r²SCAN+rVV10 gives rhombohedral RbNaTlBi intermetallic [R3m] an absolute value of the nuclear quadrupole coupling constant of bismuth of 71.9 MHz and a highest zero-field quadrupole resonance frequency of the Bi nuclei of 12.0 MHz.
r2SCAN predicts that orthorhombic Sc2MgNi2 intermetallic [Immm] has a mean Bader charge on scandium atoms of 1.42 e, a mean Bader charge on magnesium atoms of 1.40 e and a mean Bader charge on nickel atoms of -2.12 e.
r²SCAN+rVV10 shifted to the HSE06 gap gives monoclinic GeORb2SSe [C2/m] a refractive index n along [010] at λ = 589 nm of 1.79, a refractive index n for 589 nm light polarised at 63° to the c axis of 1.90 and a refractive index n at 24° from [100] (λ = 589 nm) of 2.09.
r2SCAN predicts that monoclinic rhodium iridium germanide (RhIrGe4) [C2/c] has an imaginary part of the dielectric constant due to interband transitions at 3 eV of 11 and an imaginary part of the dielectric constant due to interband transitions at 5 eV of 9.4.
r²SCAN+rVV10 gives La4RhTe3 [P2/c] a volume per atom of 33 Å^3/atom.
r2SCAN gives hexagonal AsSbTiZr [P63mc] an antimony 5p occupation number per atom of 3.7, a barycentre of the filled part of the Sb 5p band referenced to the Fermi energy of -3.02 eV, an arsenic 4s occupation number per atom of 1.5, a barycentre of the filled part of the As 4s band referenced to the Fermi energy of -11.93 eV, an arsenic 4p occupation number per atom of 3.8 and a barycentre of the filled part of the As 4p band referenced to the Fermi energy of -3.97 eV.
r2SCAN gives trigonal O8P2ScTl3 [P-3m1] a volume per atom of 15 Å^3/atom.
r2SCAN predicts that skutterudite As12PrRu4 has a closest Ru–As contact distance of 2.45 Å and a closest Pr–As contact distance of 3.25 Å.